Relaxed structures from a DFT study of these cases:
- Ir in place of one Al atom in the top plane of the Al-terminated θ-CuAl2(001) surface
- Ir in place of one Al atom 2.3 Å below the Al-terminated θ-CuAl2(001) surface
- Ir in place of one Al atom 4.7 Å below the Al-terminated θ-CuAl2(001) surface

They can include metastable forms, forms that only their symmetry keeps from distorting, and reference structures, such as a clean host or a free molecule. Many lattices were held, and may come from another functional. Learned potentials proposed many of the starting structures, and made any amorphous part.

A slab (47 Al, 20 Cu and 1 Ir atoms), relaxed in rev-vdW-DF2 with the first 24 atoms held:
68
Lattice="8.5418 0 0 0 8.5418 0 0 0 25.7" pbc="T T F"
Al 2.135 0.783 5.5
Al 5.054 2.135 5.5
Al 7.758 2.135 5.5
Al 2.135 3.488 5.5
Al 6.406 5.054 5.5
Al 0.783 6.406 5.5
Al 3.488 6.406 5.5
Al 6.406 7.758 5.5
Cu 0 0 6.717
Cu 4.271 0 6.717
Cu 0 4.271 6.717
Cu 4.271 4.271 6.717
Al 6.406 0.783 7.934
Al 0.783 2.135 7.934
Al 3.488 2.135 7.934
Al 6.406 3.488 7.934
Al 2.135 5.054 7.934
Al 5.054 6.406 7.934
Al 7.758 6.406 7.934
Al 2.135 7.758 7.934
Cu 0 0 9.15
Cu 4.271 0 9.15
Cu 0 4.271 9.15
Cu 4.271 4.271 9.15
Al 7.754 2.135 10.335
Al 6.405 5.042 10.348
Al 0.786 6.406 10.341
Al 6.406 7.771 10.348
Al 2.141 0.782 10.355
Al 5.043 2.135 10.352
Al 2.141 3.489 10.355
Al 3.511 6.406 10.381
Cu 0.003 4.279 11.549
Cu 0.003 8.533 11.549
Cu 4.285 0.003 11.577
Cu 4.285 4.267 11.576
Al 0.803 2.135 12.725
Al 2.175 5.061 12.742
Al 2.174 7.751 12.74
Al 6.415 0.803 12.772
Al 3.542 2.134 12.804
Al 6.415 3.466 12.77
Al 5.016 6.405 12.842
Al 7.732 6.406 12.766
Cu 0.05 4.281 13.946
Cu 0.049 8.531 13.946
Cu 4.301 0.011 14.034
Cu 4.3 4.256 14.034
Al 1.005 6.406 15.046
Al 2.184 0.79 15.075
Al 7.777 2.135 15.113
Al 2.183 3.477 15.075
Al 6.448 5.001 15.073
Al 6.448 7.804 15.073
Al 5.069 2.134 15.307
Al 3.817 6.404 15.464
Cu 0.078 0.046 16.38
Cu 0.079 4.221 16.381
Cu 4.256 0.125 16.622
Cu 4.254 4.141 16.623
Ir 5.897 6.4 17.05
Al 2.793 2.132 17.441
Al 2.153 5.073 17.471
Al 2.152 7.738 17.471
Al 8.273 6.404 17.615
Al 6.476 0.266 17.758
Al 0.019 2.132 17.809
Al 6.476 3.99 17.756

A slab (47 Al, 20 Cu and 1 Ir atoms), relaxed in rev-vdW-DF2 with the first 24 atoms held:
68
Lattice="8.5418 0 0 0 8.5418 0 0 0 25.7" pbc="T T F"
Al 2.135 0.783 5.5
Al 5.054 2.135 5.5
Al 7.758 2.135 5.5
Al 2.135 3.488 5.5
Al 6.406 5.054 5.5
Al 0.783 6.406 5.5
Al 3.488 6.406 5.5
Al 6.406 7.758 5.5
Cu 0 0 6.717
Cu 4.271 0 6.717
Cu 0 4.271 6.717
Cu 4.271 4.271 6.717
Al 6.406 0.783 7.934
Al 0.783 2.135 7.934
Al 3.488 2.135 7.934
Al 6.406 3.488 7.934
Al 2.135 5.054 7.934
Al 5.054 6.406 7.934
Al 7.758 6.406 7.934
Al 2.135 7.758 7.934
Cu 0 0 9.15
Cu 4.271 0 9.15
Cu 0 4.271 9.15
Cu 4.271 4.271 9.15
Al 7.771 2.135 10.349
Al 6.404 7.757 10.344
Al 2.136 0.78 10.351
Al 5.047 2.137 10.361
Al 2.14 3.488 10.366
Al 6.407 5.03 10.358
Al 0.785 6.401 10.35
Al 3.509 6.402 10.375
Cu 0.003 8.526 11.547
Cu 4.277 0.005 11.563
Cu 0.009 4.27 11.563
Cu 4.28 4.261 11.576
Al 6.414 0.81 12.732
Al 0.791 2.127 12.737
Al 2.167 7.739 12.74
Al 3.513 2.133 12.779
Al 6.415 3.484 12.781
Al 2.168 5.041 12.77
Al 5.022 6.39 12.806
Al 7.736 6.385 12.758
Cu 0.052 8.514 13.94
Cu 4.283 0.001 13.997
Cu 4.3 4.246 14.034
Cu 0.034 4.259 13.984
Al 6.441 7.765 14.976
Al 2.168 0.781 15.13
Al 7.769 2.078 15.129
Al 2.183 3.474 15.134
Al 0.971 6.362 15.074
Al 5.048 2.12 15.23
Al 6.456 4.959 15.16
Al 3.766 6.383 15.408
Cu 0.048 8.458 16.372
Cu 4.226 0.075 16.539
Cu 0.052 4.162 16.456
Cu 4.365 4.228 16.629
Ir 5.867 6.535 16.979
Al 3.224 2.165 17.478
Al 6.465 3.214 17.496
Al 2.172 5.03 17.487
Al 2.145 7.696 17.462
Al 6.459 0.428 17.609
Al 0.547 2.001 17.61
Al 8.201 6.314 17.656

A slab (47 Al, 20 Cu and 1 Ir atoms), relaxed in rev-vdW-DF2 with the first 24 atoms held:
68
Lattice="8.5418 0 0 0 8.5418 0 0 0 25.7" pbc="T T F"
Al 2.135 0.783 5.5
Al 5.054 2.135 5.5
Al 7.758 2.135 5.5
Al 2.135 3.488 5.5
Al 6.406 5.054 5.5
Al 0.783 6.406 5.5
Al 3.488 6.406 5.5
Al 6.406 7.758 5.5
Cu 0 0 6.717
Cu 4.271 0 6.717
Cu 0 4.271 6.717
Cu 4.271 4.271 6.717
Al 6.406 0.783 7.934
Al 0.783 2.135 7.934
Al 3.488 2.135 7.934
Al 6.406 3.488 7.934
Al 2.135 5.054 7.934
Al 5.054 6.406 7.934
Al 7.758 6.406 7.934
Al 2.135 7.758 7.934
Cu 0 0 9.15
Cu 4.271 0 9.15
Cu 0 4.271 9.15
Cu 4.271 4.271 9.15
Al 7.767 2.137 10.346
Al 2.151 0.78 10.372
Al 5.046 2.135 10.373
Al 2.149 3.497 10.373
Al 6.417 5.047 10.361
Al 0.757 6.407 10.367
Al 3.475 6.405 10.377
Al 6.418 7.761 10.36
Cu 0.015 0.007 11.541
Cu 0.016 4.267 11.545
Cu 4.285 4.295 11.566
Cu 4.287 8.514 11.566
Al 6.445 0.778 12.733
Al 0.85 2.136 12.717
Al 6.447 3.49 12.732
Al 3.545 2.13 12.774
Al 2.145 5.047 12.811
Al 5.174 6.403 12.766
Al 2.142 7.757 12.794
Al 7.928 6.405 12.894
Cu 0.033 0.103 13.946
Cu 4.364 0.005 13.977
Cu 0.043 4.169 13.952
Cu 4.362 4.256 13.977
Ir 1.149 6.419 14.893
Al 2.219 0.685 15.149
Al 6.512 5.047 15.11
Al 6.509 7.754 15.115
Al 5.107 2.132 15.153
Al 7.794 2.136 15.152
Al 2.227 3.545 15.156
Al 3.598 6.401 15.176
Cu 0.082 0.077 16.397
Cu 0.1 4.18 16.398
Cu 4.355 4.299 16.483
Cu 4.359 8.499 16.486
Al 8.07 6.396 17.141
Al 6.484 0.83 17.416
Al 1.029 2.122 17.397
Al 6.493 3.474 17.427
Al 2.151 5.115 17.401
Al 5.405 6.398 17.375
Al 2.144 7.703 17.411
Al 3.64 2.127 17.514

A slab (47 Al, 20 Cu and 1 Ir atoms), relaxed in rev-vdW-DF2 with the first 24 atoms held:
68
Lattice="8.5418 0 0 0 8.5418 0 0 0 25.7" pbc="T T F"
Al 2.135 0.783 5.5
Al 5.054 2.135 5.5
Al 7.758 2.135 5.5
Al 2.135 3.488 5.5
Al 6.406 5.054 5.5
Al 0.783 6.406 5.5
Al 3.488 6.406 5.5
Al 6.406 7.758 5.5
Cu 0 0 6.717
Cu 4.271 0 6.717
Cu 0 4.271 6.717
Cu 4.271 4.271 6.717
Al 6.406 0.783 7.934
Al 0.783 2.135 7.934
Al 3.488 2.135 7.934
Al 6.406 3.488 7.934
Al 2.135 5.054 7.934
Al 5.054 6.406 7.934
Al 7.758 6.406 7.934
Al 2.135 7.758 7.934
Cu 0 0 9.15
Cu 4.271 0 9.15
Cu 0 4.271 9.15
Cu 4.271 4.271 9.15
Al 2.108 0.78 10.346
Al 7.705 2.135 10.322
Al 2.108 3.491 10.347
Al 3.371 6.407 10.345
Al 5.011 2.136 10.364
Al 6.419 5.061 10.394
Al 6.419 7.75 10.395
Al 0.605 6.407 10.534
Cu 4.211 0.006 11.537
Cu 8.518 0.087 11.542
Cu 8.517 4.185 11.542
Cu 4.212 4.267 11.537
Al 6.366 0.706 12.741
Al 0.759 2.137 12.738
Al 3.451 2.137 12.724
Al 6.366 3.56 12.743
Al 2.067 5.046 12.722
Al 4.957 6.408 12.729
Ir 7.419 6.407 12.66
Al 2.068 7.769 12.724
Cu 8.499 0.062 13.943
Cu 8.499 4.212 13.943
Cu 4.201 0.006 13.958
Cu 4.201 4.27 13.959
Al 0.609 6.408 14.927
Al 2.075 0.795 15.119
Al 4.983 2.138 15.12
Al 7.656 2.138 15.11
Al 2.076 3.485 15.12
Al 6.389 5.094 15.052
Al 3.352 6.409 15.1
Al 6.389 7.729 15.056
Cu 8.471 0.025 16.41
Cu 4.202 4.306 16.416
Cu 8.47 4.254 16.409
Cu 4.202 8.514 16.416
Al 6.328 0.819 17.391
Al 0.779 2.14 17.394
Al 3.414 2.139 17.411
Al 6.328 3.456 17.386
Al 2.042 5.108 17.381
Al 5.129 6.411 17.354
Al 7.755 6.41 17.39
Al 2.043 7.716 17.383
